Within HSE06, Ga2STe2 [Imm2, no. 44] is found to have an atomic volume of 29.4 A^3/atom.